[optB86b-vdW on r2SCAN geometries] TaSi2 (P6222), Zn migration by the vacancy mechanism, on Si's site, paired with a vacancy of Si, rich limits set by the pure elements or spontaneous vacancies, ignoring other compounds (remark: the same calculation in r2SCAN missed its lab check; diffusion in real samples may be far faster): Ta-rich activation energy for diffusion via equilibrium vacancies = 2.08 eV, Si-rich activation energy for diffusion via equilibrium vacancies = 2.76 eV
[r2SCAN-D4//ωB97X-D3(BJ)] gas-phase dissociative ionization e⁻ + SiH3(NHtBu) → SiH3 + NHtBu⁺ (rearranged) + 2 e⁻ (remark: not checked against measurements): thermodynamic threshold (T = 0 K) = 8.80 eV
[transition-state theory on rev-vdW-DF2//r2SCAN+rVV10] a-SiO2 (4.1 OH/nm²), reaction [C2H3O2]* + TiCl4 → Cl* + [C2H3O2]TiCl3 at a full inhibitor layer of acetic acid (bound by AcOH + OH* → C2H3O2* + H2O; 3.4 per nm²), less one molecule per cell,, 1.45 nm² cell, gas at 10 Pa (remark: not checked against measurements; an unconfirmed saddle; one patch of a glass that a learned potential made; the slab has a lower form; with estimated vibrations): lg(r_net / s⁻¹) per site, competing pathways excluded, T = 150 °C = -8.4, lg(r_net / s⁻¹) per site, competing pathways excluded, T = 250 °C = -6.8, lg(r_net / s⁻¹) per site, competing pathways excluded, T = 350 °C = -5.7
[detailed balance with unit sticking on optB88-vdW//rev-vdW-DF2] HF adsorbed on the Co/Si-terminated CoSi(100) surface (remark: the same calculation in rev-vdW-DF2 missed its lab check on binding energies): log10 of the desorption rate constant in s⁻¹ at 200 °C = 11.5, log10 of the desorption rate constant in s⁻¹ at 300 °C = 11.9, log10 of the desorption rate constant in s⁻¹ at 400 °C = 12.1